Computed values

GeSi3O8 in Immm, Fe substituting for Si (site 2 of 2), 1 in 9; DFT-PBE; ΔE_sub 4.34 eV
AlC₄HfZr₂ in Pmmm, point defect Al_{Hf}⁰, calculated in a cell of 32 atoms; DFT (r2SCAN); average outward displacement of the defect's nearest neighbors -0.011 Å; greatest distance moved by any host atom 0.025 Å
Bi₄Sb₂Se₉, 2D slab; hybrid DFT (HSE06); calculated bandgap 1.19 eV
BaSrHfTiO6 in F-43m; DFT-PBE; E_form -3.26 eV/atom